DFT (LDA) run on MgSn₅O₆ (Pm), nanosheet, 1 ML (remark: doubtful) finished: directional harmonic mean hole mass ⟨1/mh*⟩⁻¹ = 4.642 mₑ
DFT (LDA) run on Ga4Al3InO12 (R3) (remark: doubtful) finished: directional harmonic mean hole mass ⟨1/mh*⟩⁻¹ = 2.352 mₑ
DFT (r2SCAN) run on anti-Ruddlesden-Popper Ca₄Sb₂O (I4/mmm) finished: directional harmonic mean hole mass ⟨1/mh*⟩⁻¹ = 0.297 mₑ
DFT (LDA) run on K₄AgAuBi₂ (C2/m) finished: directional harmonic mean hole mass ⟨1/mh*⟩⁻¹ = 1.260 mₑ, formation energy referenced to the Cmcm phases of K₂AgBi and K₂AuBi = -1.545 meV per atom